RaF4 (R-3m) by r2SCAN meta-GGA → theoretical band gap Eg 1.99 eV
FeRuRh2 (P4/mmm) by r²SCAN + SOC → MCA constant -1.88 MJ/m³, magnetocrystalline anisotropy energy -0.63 meV per magnetic atom
La2MnZnC (P4/mmm) by r2SCAN meta-GGA → formation energy per atom -0.25 eV atom⁻¹
Zr2Co2Sn (Cmmm) by r2SCAN meta-GGA → B0 122 GPa
YTa3O9 (P2_1/m) by GW (G0W0 from r²SCAN) → theoretical Eg (direct) 5.38 eV, Z_VBM 0.75, quasiparticle weight at the conduction band minimum 0.81, theoretical band gap including spin-orbit coupling 5.20 eV, theoretical smallest same-k valence-to-conduction gap with SOC 5.33 eV
InSn2Se3 (I4/mmm) by r²SCAN+rVV10 → colour parameter L* 79, a* (CIELAB colour) 1, colour coordinate b* -3, chroma C* 3
Sc2Ag (I4/mmm) by r2SCAN meta-GGA → DOS at EF 0.82 per eV per atom
RbAgTc2O8 (C2/m) by r²SCAN + SOC → valence-band spin-splitting energy 0.00 meV, linear spin-splitting coefficient for holes 0.00 eV Å, spin-orbit-induced spin splitting in the conduction band 0.00 meV, conduction-band spin-splitting coefficient α 0.00 eV Å